Simulation summary

GGA-PBEsol predicts that Li5MnPt6 (space group Immm) (on the lattice of Mg5MnPt6) has a net spin moment of 0.33 μ_B/atom.
LDA predicts that Co2VGeSi2 (space group P4/mmm) has a net spin moment of 0.00 μ_B/atom.
HSE06+BSE predicts that ZnAc2O4 (space group I4/mmm) (+1% biaxial strain in the (001) plane) has a binding energy of the first direct exciton of 0.367 eV and a refractive index at 589 nm including excitonic effects of 2.104.
GGA-PBEsol gives Cu4PtAl5 (space group P4/mmm) a mean atomic volume of 13.3 A^3/atom.
MEAM (force field) gives Fe5Al3 (space group Im-3m) (+1% biaxial strain in the (001) plane) an energy difference ΔE with respect to the unstrained lattice of 1.225 meV atom⁻¹ and an avg. in-plane stress (+ = tension) of 1.608 GPa.
TPSS predicts that AlB4N5 (space group I-4) (+3% uniaxial strain along [001]) has a reciprocal of the direction-averaged inverse hole effective mass of 0.590 m_0, an energy difference ΔE with respect to the unstrained lattice of 9.537 meV atom⁻¹ and a uniaxial stress σ (positive in tension) of 15.55 GPa.
HSE gives PtTlSe (space group C2/m) (remark: doubtful: it includes the strain energy of another functional's geometry) an E_f of -0.44 eV/atom.
r²SCAN predicts that Ta2WMo5 (space group I4/mmm) has an E_f of -0.14 eV/atom.
r²SCAN gives Ti5Zr (space group Amm2) a near-Fermi-level density of states (DOS, window half-width ≈ 0.2 eV) of 1.010 states/eV per atom.
r²SCAN predicts that Ga2Al2B3As7 (space group R3m) (+3% biaxial strain in the (0001) plane) has an energy difference ΔE with respect to the unstrained lattice of 19.59 meV atom⁻¹ and an avg. in-plane stress (+ = tension) of 5.274 GPa.
GGA-PBEsol predicts that strontium molybdate (space group I41/amd) has an electron effective mass of 1.16 m_0.
EAM (force field) predicts that NiAg8 (space group I4/mmm) has a K_0 of 112 GPa.